First-principles data

| crystal | space group | system | functional | remark | result |
|---|---|---|---|---|---|
| pyrite-type SiP₂ | Pa-3 | (110) facet, outermost layer a half-occupied layer of P, subsurface P | r²SCAN | - | work function 4.90 eV |
| Ti₅Se₂Te₂ | I4/m | configurationally random alloy | r²SCAN | - | E_form -0.96 eV per atom |
| CsHoZnTe₃ | Cmcm | point defect F_Te, site 8f at 0 0.38 0.56 | r2SCAN+rVV10 with HSE06 band edges | further charges may be stable; 4f levels left out | ε(+1/-1) − E_v 1.35 eV; E_c − ε(+1/-1) 0.73 eV |
| Ta₂Ni₂₁B₆ | Fm-3m | isolated Sc impurity | r²SCAN | it replaces Ta | solution energy at the solubility limit -0.03 eV; volume difference relative to the pure host 1.7 Å³ per solute atom |
| Pb₂B₂O₅ | P1 | point defect Hᵢ | r2SCAN with HSE06 band edges | - | ε(+1/-1) − E_v 2.86 eV; E_c − ε(+1/-1) 0.90 eV |
| zinc-blende GaP | - | interstitial silicon (Siᵢ) diffusion, doubly positive | RPA+ on r2SCAN's orbitals | - | E_m (3D) 0.87 eV |
| PbB₄O₇ | Pmn2₁ | point defect C_O, site 4b at 0.22 0.87 0.32 | HSE | further charges may be stable | ε(-1/-2) − E_v 3.47 eV; E_c − ε(-1/-2) 2.15 eV |
| Ca₂GeSiN₄ | I-4 | vanadium at the germanium position, in equilibrium with the phases into which the crystal would decompose | r2SCAN with HSE06 band edges | - | formation energy in the +1 charge state with the Fermi level at the valence band maximum -1.04 eV; formation energy in the 0 charge state with the Fermi level at the valence band maximum 1.80 eV; formation energy in the -1 charge state with the Fermi level at the valence band maximum 5.20 eV; formation energy in the -2 charge state with the Fermi level at the valence band maximum 9.72 eV; formation energy in the -3 charge state with the Fermi level at the valence band maximum 14.70 eV |